Simulation summary

Calculations on substitutional C on the O site near the a-SiO2/a-InGaZnO4 interface, model 2 (a-InGaZnO4 side of interface 2, d = 3.4 Å) with HSE06 hybrid DFT (remark: one site in one model; one charge is only metastable; the glass itself may hold the carrier; includes a wider rearrangement of the stack; this method missed its lab check) yield an E(+2/+1) − E_V, with E_V of amorphous InGaZnO4 of 3.19 eV and an E(0/-1) − E_V, with E_V of amorphous InGaZnO4 of 2.63 eV.